LaY2Cu2Al7 (C2/m), neutral La-on-Al antisite (6-fold site), 36-atom cell
functional: SG4
DOS near EF (about ±0.4 eV): 0.453 states/eV per atom